Calculated properties

With DFT (LDA), we obtain for Rb<sub>2</sub>LiCdF<sub>6</sub> (Fm-3m) (under biaxial strain of +1% in the (001) plane) a volume of 13.8 Å³/atom.